DFT results

Formula	Symmetry	Theory	Remark	Result
C3H12NNaO8P2	P-1, #2	r²SCAN+rVV10	-	splitting of the top two valence bands 0.25 eV
Al5Ti6V	P2/m, #10	r2SCAN	-	shortest Ti–Ti bond length 2.76 angstrom; shortest Ti–V bond length 2.78 angstrom; shortest Al–Al bond length 2.79 angstrom; shortest Ti–Al bond length 2.80 angstrom
Cs2O5Rb2Sb2	Cm, #8	r²SCAN+rVV10	-	splitting of the top two valence bands 0.38 eV
LaBiS	I4/mmm	r²SCAN+rVV10	metallic, and in good metals electrons carry most of the heat	ratio of bulk to shear moduli (K/G) 1.63; vl 4.04 km s⁻¹; sound velocity vT (shear mode) 2.34 km s⁻¹; vm 2.60 km s⁻¹; characteristic Debye temperature Θ 256 K; minimum lattice thermal conductivity κ_min 0.53 W/m-K
Br5Sn2Tl	I4/mcm, #140	r²SCAN+rVV10	-	mean Bader basin volume V_Bader of Tl 30.1 Å3; mean Bader basin volume V_Bader of Sn 23.0 Å3; mean Bader basin volume V_Bader of Br 33.7 Å3
Ba3In(BO3)3	R-3	r2SCAN	-	rate of change of the band gap with pressure 69.7 meV/GPa; computed bandgap volume deformation potential αV -5.94 eV; computed change in the smallest direct energy gap per unit volumetric strain -6.38 eV; bulk modulus B 85.3 GPa
AsSeSn4Te2	P2/m, #10	r²SCAN+rVV10	-	DOS at the Fermi level 0.33 per eV per atom
AgCoTe2	R-3m, #166	r²SCAN+rVV10	-	bulk modulus B 64 GPa